Calculated properties

When a gain peak (mostly the symmetric Si-H stretch of SiH3 bonded to Ge) in the infrared difference spectrum (after less before, reacting groups only, field normal to the surface, 20 cm-1 line width) of the step SiH4(g) → SiH3* + H* (at neighbouring atoms of two dimers in one row (bare Si and bare Ge)) on clean 2×1-reconstructed Si(001) surface (A_cell = 2.4 nm²) is calculated with r2SCAN+rVV10 (remark: the product may have lower forms), the harm. freq. is 2208 cm-1.
When the band of the skeletal bend at Mo bonded to three N and O (mixed with the skeletal bend at C bonded to three C and N; the lower in wavenumber of 2 such; 2 modes per cell) at the reacting site after the step O-H* + Mo(NtBu)2(NMe2)2 → O-Mo(NtBu)2(NMe2)* + HNMe2 on α-cristobalite SiO2(101) slab bearing 4.9 single silanols (≡Si-OH) per square nanometer of surface (A_cell = 1.6 nm²) is calculated with DFT-PBEsol (remark: such values missed their lab check in r2SCAN+rVV10; the product may have lower forms; less sure, as it couples to atoms that were held), the intensity-weighted mean harmonic frequency is 512 cm-1.